## methylated amorphous SiO2 (a model of SiOCH), with 2.8 Si-CH3 and 1.4 OH per nm², reaction O-H* + SiH3Cl → O-SiH2Cl* + H2, 1.45 nm² cell, gas at 10 Pa
transition-state theory on rev-vdW-DF2//r2SCAN+rVV10 results
remark: this method missed its lab check on sticking probabilities; one patch of a glass that a learned potential made; the slab may have a lower form; with estimated vibrations
log10 of the net rate per site in s⁻¹ at 150 °C, ignoring competing reactions: -12.4
log10 of the net rate per site in s⁻¹ at 250 °C, ignoring competing reactions: -9.9
log10 of the net rate per site in s⁻¹ at 350 °C, ignoring competing reactions: -8.2
log10 of the net rate per site in s⁻¹ at 450 °C, ignoring competing reactions: -7.0

## clean (0001) surface of ruthenium, reaction HfCp(NMe2)3 → C11H22HfN3* + H* (by C-H scission; HfCp(NMe2)3 = (cyclopentadienyl)tris(dimethylamido)hafnium) at a full inhibitor layer of iodoethane (bound by EtI → C2H4* + I* + ½ H2; 2.5 per nm²), in-plane cell area 1.57 nm², pressure of the gas 10 Pa
transition-state theory on rev-vdW-DF2//r2SCAN+rVV10 results
remark: not checked against measurements; a product has no bond to the surface, and might desorb; an unconfirmed saddle; assumes that the H is carried off; with estimated vibrations
log10 of the net rate per site in s⁻¹ at 150 °C, ignoring competing reactions: -6.2
log10 of the net rate per site in s⁻¹ at 250 °C, ignoring competing reactions: -6.4
log10 of the net rate per site in s⁻¹ at 350 °C, ignoring competing reactions: -6.4

## β-Si₃N₄(0001) with 6.0 × 10¹⁴ cm⁻² OH and 6.0 × 10¹⁴ cm⁻² NH, reaction N-H* + Hf(NMe2)4 → N-Hf(NMe2)3* + HNMe2 (Hf(NMe2)4 = tetrakis(dimethylamido)hafnium) at a full inhibitor layer of bis(dimethylamino)dimethylsilane (bound by SiMe2(NMe2)2 + H* → SiC4H12N* + C2H7N; 2.0 per nm²), less one molecule per cell,, in-plane cell area 1.50 nm², pressure of the gas 10 Pa
transition-state theory on rev-vdW-DF2//r2SCAN+rVV10 results
remark: not checked against measurements; an unconfirmed saddle; other bonds change too; the slab has a lower form; with estimated vibrations
log10 of the net rate per site in s⁻¹ at 150 °C, ignoring competing reactions: -15.0
log10 of the net rate per site in s⁻¹ at 250 °C, ignoring competing reactions: -12.7
log10 of the net rate per site in s⁻¹ at 350 °C, ignoring competing reactions: -11.1

## non-crystalline HfO₂ with 6.7 surface OH groups per square nanometer, reaction O-H* + Hf(NMe2)4 → O-Hf(NMe2)3* + HNMe2 (Hf(NMe2)4 = tetrakis(dimethylamido)hafnium) at a full inhibitor layer of butanethiol (bound by BuSH + OH* → C4H9S* + H2O; 3.3 per nm²), in-plane cell area 1.19 nm², pressure of the gas 10 Pa
transition-state theory on optB88-vdW//r2SCAN+rVV10 results
remark: not checked against measurements; no saddle was found; one patch of a glass that a learned potential made; the products lie above the transition state; with estimated vibrations
log10 of the net rate per site in s⁻¹ at 150 °C, ignoring competing reactions: 0.8
log10 of the net rate per site in s⁻¹ at 250 °C, ignoring competing reactions: -0.8
log10 of the net rate per site in s⁻¹ at 350 °C, ignoring competing reactions: -1.8

## clean (110) surface of tungsten, reaction Mo(NtBu)2(NMe2)2 → Mo(NtBu)2(NMe2)* + NMe2* (Mo(NtBu)2(NMe2)2 = bis(tert-butylimido)bis(dimethylamido)molybdenum) at a full inhibitor layer of 3-hexyne (bound by hexyne → C6H9* + ½ H2; 3.4 per nm²), in-plane cell area 1.48 nm², pressure of the gas 10 Pa
transition-state theory on rev-vdW-DF2//r2SCAN+rVV10 results
remark: not checked against measurements; a higher saddle may lie on the way; a product has no bond to the surface, and might desorb; its electronic state is in doubt; the product can fall back, so it assumes a further step that takes 1 s; with estimated vibrations
log10 of the net rate per site in s⁻¹ at 150 °C, ignoring competing reactions: -49.6
log10 of the net rate per site in s⁻¹ at 250 °C, ignoring competing reactions: -43.9
log10 of the net rate per site in s⁻¹ at 350 °C, ignoring competing reactions: -40.0